Task: estimate the r2SCAN result for Sc5MgSi (space group Cm) (remark: the magnetic order is undecided).
Answer: maximum on-site magnetic moment 0.43 μ_B, saturation magnetic polarisation Js 0.17 T, spin polarization ratio at the Fermi energy (absolute value) 9 % and energetic preference for ferromagnetism over the lowest-lying alternative ordering -2 meV per magnetic atom

Task: estimate the r2SCAN result for Sr4SiSe2 (space group Pmmn).
Answer: density ρ 3.77 g/cm3, energy of cohesion 3.90 eV atom⁻¹ and N(EF) 0.30 per eV per atom

Task: estimate the r2SCAN+U result for CaCu3Ge4O12 (space group Im-3).
Answer: density ρ 6.30 g/cm3 and E_hull (compound itself excluded from the hull) 29 meV atom⁻¹

Task: estimate the PBEsol+DMFT at 600 K, paramagnetic result for cobalt titanium nitride (CoTiN) (space group P4/nmm) (double counting: following, bands: pbesol, kelvin: 600).
Answer: band gap of the paramagnetic state from DMFT 0.0 eV

Q: What does r2SCAN+U give for WMoO3 (space group R-3)?
A: The average volume per atom is 12.0 Å^3/atom.

Q: What does r2SCAN give for the Ni-Pd-Ag compound Ni₃Pd₄Ag (space group P4/mmm)?
A: The formation energy from the elements is 0.01 eV atom⁻¹.

Q: What does r2SCAN+rVV10 give for cesium sodium lead fluoride (CsNaPbF₆) (space group P312)?
A: The bulk modulus is 22 GPa.

Task: estimate the a study of an altermagnet's splitting in HSE06 (with r2SCAN+U's k-mesh correction) result for ordered CoI₀.₅Br₁.₅ (space group C2) (remark: from a coarse k-mesh).
Answer: HSE06-calculated average altermagnetic (AM) splitting of opposite-spin bands 0.061 eV

Q: What does r2SCAN give for the (170) surface of TaNiB (space group Cmcm) (no spin)?
A: The work function Φ is 4.68 eV.

Q: What does r2SCAN+DMFT at 600 K with a fixed double counting give for magnesium iron nickel antimonide (MgFe₂Ni₃Sb₃) (space group P6₃mc)?
A: The proportion of states on the magnetic ions at the poorer edge of the DMFT band gap, defined as 0 if the gap is absent or set by a broad band is 0.00 % and the average long-lived magnetic moment of the Fe atoms from DMFT is 2.66 μ_B.

Task: estimate the r2SCAN result for a (112̄0)-oriented surface of beryllium nickel oxide (BeNi₃O₄) (space group R3m).
Answer: ionization energy 4.80 eV

Q: What does r2SCAN+U+rVV10 give for Mg₃Co₉Si₁₆O₃₉(CN)F₉ (space group P1)?
A: The G-modulus is 21 GPa and the E-modulus is 53 GPa.

Q: What does r2SCAN give for lanthanum bismuth iron oxide (LaBiFe₂O₆) (space group Pmc2₁)?
A: The density ρ is 7.65 g/cm3, the E_hull (compound itself excluded from the hull) is 21 meV atom⁻¹ and the energy of cohesion is 5.38 eV atom⁻¹.

Q: What does r2SCAN give for Zr2C (space group R-3m)?
A: The average volume per atom is 17.3 Å^3/atom.

Task: estimate the r2SCAN result for strontium yttrium hafnium nitride (SrY₃HfN₅) (space group P4/nmm).
Answer: calculated E_gap 0.21 eV

Task: estimate the r2SCAN result for Th₂ScP₂ON (space group R3m).
Answer: formation energy from the elements -2.31 eV atom⁻¹

Task: estimate the r2SCAN result for Ta₅B₂As (space group I4/mcm).
Answer: formation energy from the elements -0.70 eV atom⁻¹

Q: What does r2SCAN give for Sr₃SnOSe₄ (space group Pa3̄)?
A: The calculated E_gap is 2.16 eV.

Task: estimate the HSE06 with spin-orbit coupling result for SnSbTe (space group P3̄m1).
Answer: Eg (HSE06+SOC) 0.15 eV and E_inv (HSE06, negative for inverted bands) -0.60 eV

Task: estimate the HSE06+D3 result for Cd₉Sb₄As₂ (space group C2/m).
Answer: calculated E_gap 0.00 eV

Q: What does derived from G0W0 from HSE06 give for (NO₂)Zr₂(PO₄)F₆ (space group I4₁md) (start: HSE06)?
A: The G₀W₀ quasiparticle gap opening relative to HSE06 is 3.98 eV.

Task: estimate the r2SCAN+rVV10 result for strontium molybdenum oxide (SrMo₂O₄) (space group P4/mmm).
Answer: average volume per atom 12.2 Å^3/atom

Task: estimate the r2SCAN result for indium gallium aluminum oxide (InGa₂AlO₆) (space group Pna2₁).
Answer: calculated E_gap 3.14 eV

Q: What does HSE06 give for Ag₃VO₄ (silver orthovanadate) (space group Pnma)?
A: The net magnetization is 0.00 Bohr magnetons per atom.

Task: estimate the r2SCAN result for the Pd-Pt-Au compound PdPt₂Au (space group C2/m).
Answer: formation energy from the elements -0.03 eV atom⁻¹

Task: estimate the r2SCAN+rVV10 result for cobalt ruthenium antimonide (Co₂RuSb₄) (space group P2₁/c).
Answer: net magnetization 0.00 Bohr magnetons per atom

Q: What does r2SCAN give for the Hf-Cu-Ag compound HfCuAg₂ (space group P4/nmm)?
A: The density ρ is 11.18 g/cm3, the E_hull (compound itself excluded from the hull) is 36 meV atom⁻¹, the energy of cohesion is 4.06 eV atom⁻¹ and the N(EF) is 0.30 per eV per atom.

Q: What does HSEsol give for LiCuTe (space group F-43m)?
A: The net magnetization is 0.00 Bohr magnetons per atom.

Q: What does r2SCAN+U give for Fe2MoO6 (space group Cmc21)?
A: The magnetisation μ₀M with spins free to rotate is 0.00 T and the net moment per magnetic atom from an unconstrained noncollinear calculation is 0.00 μ_B.

Q: What does r2SCAN give for lanthanum scandium oxide (LaSc₃O₆) (space group P2₁/c)?
A: The formation energy from the elements is -3.80 eV atom⁻¹.

Q: What does r2SCAN give for Hf₂N (dihafnium nitride) (space group Pnnm)?
A: The density ρ is 13.40 g/cm3, the energy of cohesion is 7.19 eV atom⁻¹ and the N(EF) is 0.375 per eV per atom.

Q: What does r2SCAN give for In (indium) (space group Cmcm) (NSP calculation)?
A: The formation energy from the elements is -0.01 eV atom⁻¹.